Task: estimate the DFT (PBEsol) result for the (001) surface plane of Cd3SSe2 [#71] (17.7 Å thick).
Answer: workfunction 4.96 eV

Q: What does optB86b-vdW give for a 2D sheet of HfSnSe4 [#12] (2 ML)?
A: The workfunction is 6.00 eV.

Q: What does PBE+D3(BJ) give for a 2D sheet of Sr2CuO2I2 [#139] (2 ML)?
A: The workfunction is 6.02 eV.

Q: What does DFT (PBE) give for the (110) surface of SnSi2 [I41/amd] (8.7 Å film)?
A: The workfunction is 4.62 eV.